Computed values

- TaN(100) (cubic, clean, distorted), surface Ta atom (bonded to 5 N, and to O of the adsorbate; 0.7 Å below the adsorbate-free surface's top heavy atom; one of 2 alike) beside intact adsorbed hexafluoroacetylacetone (enol), at a coverage of 0.65/nm²: r2SCAN ΔSCF on r2SCAN+rVV10 geometries (remark: its lab check passed, but had no case like this; the thin slab distorts; the surface is metastable, as it has a lower form; the slab is probably too thin, so it may be 0.4 eV off) core-level Ta 4f7/2 binding-energy shift (relative to the substrate's own line) 0.06 eV, initial-state part of the Ta 4f7/2 shift (relative to the substrate's own line) -0.03 eV, final-state (screening) part of the Ta 4f7/2 shift (relative to the substrate's own line) 0.09 eV
- K adatom (single atom) on defect-free freestanding graphene, adsorbed state, relaxed: r2SCAN+rVV10 (remark: the spin state depends on the k-mesh) Hirshfeld moment of K 0.00 μB, net spin moment 0 μB
- Ru (P6₃/mmc, no. 194): PBEsol + non-self-consistent spin-orbit coupling on rescaled r2SCAN geometries (remark: not checked against measurements) bulk ballistic conductance per area at 300 K (along [0001]) 1.66 ×10¹⁵ S/m²
- amorphous InGaZnO_x (In/Ga/Zn molar ratio 4/1/1), O atom (bonded to 4 In; 3.31 Å from the defect) at interstitial H (charge -1; as H on metal; nearest metals In at 1.9 Å, Zn at 2.0 Å, In at 2.0 Å, Ga at 3.2 Å and In at 3.5 Å): DFT-r2SCAN (remark: not checked against measurements; a learned potential made the glass; usually not the lowest form at this charge; without the cell's charged background, about 0.2 eV higher per unit of positive charge; with the core hole its sign may differ) initial-state O 1s binding-energy shift (relative to its element's mean in the defect-free film) -0.21 eV, initial-state O 1s binding-energy shift (relative to the same atom without the defect) 0.05 eV
- pair of bare Mo(110) and, as its reference, amorphous SiO₂ with 4.1 OH/nm², initial uptake of MoCl5 after the inhibitor pivalic acid (100 Pa; a full layer wherever it stays), precursor pressure at the surface 10 Pa: transition-state theory on r2SCAN+rVV10 (no better than guessing on published processes) (remark: this method missed its lab check on sticking probabilities; first steps on ideal surfaces, not a film's selectivity; one patch of a glass that a learned potential made; the limits are for a further step that takes 1 s or no time; the slab has a lower form; this approach missed its lab check on selectivity) lower limit of log10 of the uptake rate on Mo(110) over that on SiO2 (250 °C) 6.6, upper limit of log10 of the uptake rate on Mo(110) over that on SiO2 (250 °C) 14.2
- amorphous In-Zn oxide (In:Zn = 1:1), In atom (bonded to 6 O; 3.07 Å from the defect) at interstitial H (charge +1; as a hydroxyl; nearest metals Zn at 2.4 Å, Zn at 2.6 Å, In at 2.6 Å, In at 2.8 Å and In at 3.0 Å): DFT-r2SCAN (remark: such values missed their lab check, which had only other elements; a learned potential made the glass) quadrupole coupling C_Q of ¹¹⁵In -221 MHz, field-gradient asymmetry η 0.66
- isolated system of one neutral fluorine atom and one neutral lanthanum atom, lowest state found, referenced to the free atoms: scalar-relativistic MP2 (remark: not checked against measurements; the basis may hold a barely bound electron too tightly) interaction energy (0.35 Å apart) 2546.8 eV
- isolated slab with 3 metal-atom layers built from bulk P21/c Hf₀.₅Zr₀.₅O₂ in the (-111) orientation, alternating Hf and Zr planes, 4 H₂O adsorbed per 44 Å² cell on each surface: r2SCAN on r2SCAN+rVV10 geometries (remark: not checked against measurements; some molecules are loosely bound and turn easily; sensitive to the arrangement of H) magnitude of the difference between its faces' vacuum levels 0.02 eV
- SiOCH(CH₃)₂* on Si-terminated TiSi₂(021) (C49 phase, cell with a < c < b): r2SCAN+rVV10//rev-vdW-DF2 (remark: the same calculation in rev-vdW-DF2 missed its lab check) formation energy (against CH4(g), H2O(g), SiH4(g) and H2(g)) 0.65 eV
- gas-phase dissociative electron attachment e⁻ + AlEt2Cl → AlEt2⁻ + Cl: B2GP-PLYP-D3(BJ)//ωB97X-D3(BJ) (remark: not checked against measurements) thermochemical threshold energy at 0 K 4.32 eV
- wurtzite ZnO, complex formed by a substitutional N impurity at the O site and an interstitial H atom, minimum-energy configuration at every charge state: DD-r2SCAN (remark: not checked against measurements) relaxation volume (charge 0) 3.0 Å³, slope of the formation energy with tensile biaxial strain in the (001) plane (charge 0) -3 meV/%, slope of the formation energy with tensile strain under uniaxial stress along [100] (charge 0, minimum over orientations) -27 meV/%, slope of the formation energy with tensile strain under uniaxial stress along [100] (charge 0, maximum over orientations) 13 meV/%
- amorphous InGaZnO_x (In/Ga/Zn molar ratio 4/2/3), In atom (bonded to 6 O; 3.25 Å from the defect) at interstitial H (charge +1; as a hydroxyl; nearest metals In at 2.6 Å, In at 2.7 Å, Zn at 2.9 Å, In at 3.2 Å and In at 3.3 Å): HSE06 on r2SCAN geometries (remark: such values missed their lab check, which had only other elements; a learned potential made the glass) quadrupole coupling C_Q of ¹¹⁵In -103 MHz